Formula	Space group	Method	Result
Cs3Na2Cl5	Immm	r2SCAN+rVV10	mean Bader basin volume V_Bader of Cs 35.6 Å³; mean Bader basin volume V_Bader of Na 9.7 Å³; mean Bader basin volume V_Bader of Cl 35.9 Å³
NiRh3Ge	Cmcm	DFT-r2SCAN	mean Bader basin volume V_Bader of Ni 10.0 Å³; mean Bader basin volume V_Bader of Rh 14.7 Å³; mean Bader basin volume V_Bader of Ge 11.7 Å³
RuZr2	No. 63	DFT-r2SCAN	mean Bader basin volume V_Bader of Zr 16.6 Å³; mean Bader basin volume V_Bader of Ru 24.1 Å³
AgAs2	No. 14	DFT-r2SCAN	mean Bader basin volume V_Bader of Ag 22.4 Å³; mean Bader basin volume V_Bader of As 23.1 Å³
Mo4Ta	No. 139	DFT-r2SCAN	mean Bader basin volume V_Bader of Ta 15.3 Å³; mean Bader basin volume V_Bader of Mo 16.3 Å³
La2Ag3Ga	Pmm2	DFT-r2SCAN	mean Bader basin volume V_Bader of La 23.4 Å³; mean Bader basin volume V_Bader of Ag 25.2 Å³; mean Bader basin volume V_Bader of Ga 23.4 Å³
AlP2Ti6	No. 189	DFT-r2SCAN	mean Bader basin volume V_Bader of Ti 12.2 Å³; mean Bader basin volume V_Bader of Al 21.1 Å³; mean Bader basin volume V_Bader of P 22.5 Å³
CuPd2Zn9	No. 2	DFT-r2SCAN	mean Bader basin volume V_Bader of Pd 16.9 Å³; mean Bader basin volume V_Bader of Cu 13.1 Å³; mean Bader basin volume V_Bader of Zn 13.3 Å³
Ga6LaRh4	No. 187	DFT-r2SCAN	mean Bader basin volume V_Bader of La 21.0 Å³; mean Bader basin volume V_Bader of Rh 19.2 Å³; mean Bader basin volume V_Bader of Ga 14.0 Å³
Pd6TiZr	No. 123	DFT-r2SCAN	mean Bader basin volume V_Bader of Zr 12.3 Å³; mean Bader basin volume V_Bader of Ti 9.8 Å³; mean Bader basin volume V_Bader of Pd 16.8 Å³
Ga2Si4Sr3	No. 12	DFT-r2SCAN	mean Bader basin volume V_Bader of Sr 19.7 Å³; mean Bader basin volume V_Bader of Ga 19.5 Å³; mean Bader basin volume V_Bader of Si 28.4 Å³
Ca2In3Rh2	No. 12	DFT-r2SCAN	mean Bader basin volume V_Bader of Ca 14.5 Å³; mean Bader basin volume V_Bader of Rh 26.1 Å³; mean Bader basin volume V_Bader of In 24.8 Å³